DFT results

Within rev-vdW-DF2, the surface step CHCHC(O)CCHC* + O* → CCHC(O)CCHC* + OH* on the (110) face of molybdenum (remark: this method missed its lab check) is found to have an activation energy relative to the separately adsorbed reactants of 1.56 eV.
Within rev-vdW-DF2, the reaction Ru(cymene)(chd)* + O* → Ru(cyclo[C(CH(CH2)(CH3))CHCHC(CH3)CHCH])(chd)* + OH* on Ru(10-15) precovered with 5.9 O per nm² (1.69 nm² cell, chd: 1,3-cyclohexadiene, cymene: p-cymene) (remark: this method missed its lab check on clean surfaces' barriers; the layer rearranges into a higher form than its reference, and a lower one may exist; an adsorbed state may be short-lived; it may split as it lands; the search may have missed a lower arrangement of the layer) is found to have an activation energy relative to the separately adsorbed reactants of 1.29 eV.
Within rev-vdW-DF2, the reaction Rh(acac)* + H* → Rh* + Hacac* on Rh(111) (Hacac: acetylacetone (enol), acac: acetylacetonate) (remark: this method missed its lab check; the saddle is only one stage's, and another may be higher; DFT didn't follow the whole path) is found to have an activation energy relative to the separately adsorbed reactants of 1.12 eV.